tetragonal Al7GeSr2 in P4mm | DFT-r2SCAN | per-atom electron population of the occupied Al(3p) states: 2.3 | occupied Al 3p band centre relative to E_F: -3.47 eV | per-atom electron population of the occupied Ge(4s) states: 1.4 | occupied Ge 4s band centre relative to E_F: -9.27 eV | per-atom electron population of the occupied Ge(4p) states: 3.2 | occupied Ge 4p band centre relative to E_F: -3.64 eV
orthorhombic HfS3Sn in Pnma | r2SCAN+rVV10 | per-atom electron population of the occupied Hf(5d) states: 2.6 | per-atom electron population of the occupied Sn(5s) states: 1.8 | barycentre of the filled part of the Sn 5s band referenced to the valence band edge E_v: -5.11 eV | per-atom electron population of the occupied Sn(5p) states: 1.7 | per-atom electron population of the occupied S(3p) states: 4.6 | barycentre of the filled part of the S 3p band referenced to the valence band edge E_v: -2.83 eV
Ag3MnCl2F6 in C2/m | r2SCAN+U | per-atom electron population of the occupied F(2p) states: 5.6 | occupied F 2p band centre relative to E_F: -3.96 eV
NbNi9Ga2 in P4/mmm | DFT-r2SCAN | per-atom electron population of the occupied Ga(4p) states: 2.5 | occupied Ga 4p band centre relative to E_F: -4.32 eV
CoRh3Sb4 in Pm | DFT-r2SCAN | per-atom electron population of the occupied Co(3d) states: 8.0 | occupied Co 3d band centre relative to E_F: -1.79 eV | per-atom electron population of the occupied Rh(4d) states: 8.5 | occupied Rh 4d band centre relative to E_F: -2.86 eV | per-atom electron population of the occupied Sb(5s) states: 1.6 | occupied Sb 5s band centre relative to E_F: -10.09 eV
rhombohedral AsCCr2 in R-3m | DFT-r2SCAN | per-atom electron population of the occupied As(4p) states: 3.6 | occupied As 4p band centre relative to E_F: -3.71 eV
monoclinic Au2PtSn4 in C2/m | DFT-r2SCAN | per-atom electron population of the occupied Sn(5p) states: 2.5 | occupied Sn 5p band centre relative to E_F: -3.72 eV
monoclinic FeGa2O6V in C2/c | r2SCAN+U | per-atom electron population of the occupied V(3d) states: 2.9 | barycentre of the filled part of the V 3d band referenced to the valence band edge E_v: -4.12 eV | per-atom electron population of the occupied O(2p) states: 5.0 | barycentre of the filled part of the O 2p band referenced to the valence band edge E_v: -4.43 eV
monoclinic C10H15NO3 in P2_1 | r2SCAN+rVV10 | per-atom electron population of the occupied N(2p) states: 3.2 | barycentre of the filled part of the N 2p band referenced to the valence band edge E_v: -4.78 eV
Y5AgTe4 in I4/m | r2SCAN+rVV10 | per-atom electron population of the occupied Ag(4d) states: 9.7 | occupied Ag 4d band centre relative to E_F: -5.27 eV | per-atom electron population of the occupied Y(4d) states: 2.2 | occupied Y 4d band centre relative to E_F: -2.68 eV | per-atom electron population of the occupied Te(5s) states: 1.6 | occupied Te 5s band centre relative to E_F: -12.60 eV
CsNaTl2Br8 in I-4 | r2SCAN+rVV10 | per-atom electron population of the occupied Cs(5p) states: 6.0 | barycentre of the filled part of the Cs 5p band referenced to the valence band edge E_v: -6.17 eV | per-atom electron population of the occupied Tl(6s) states: 1.1 | barycentre of the filled part of the Tl 6s band referenced to the valence band edge E_v: -5.67 eV | per-atom electron population of the occupied Tl(6p) states: 1.4 | per-atom electron population of the occupied Br(4p) states: 5.4
HfZrBiAs in P-3m1 | DFT-r2SCAN | per-atom electron population of the occupied Bi(6p) states: 3.6 | occupied Bi 6p band centre relative to E_F: -2.94 eV | per-atom electron population of the occupied As(4s) states: 1.5 | occupied As 4s band centre relative to E_F: -12.11 eV | per-atom electron population of the occupied As(4p) states: 3.7 | occupied As 4p band centre relative to E_F: -4.24 eV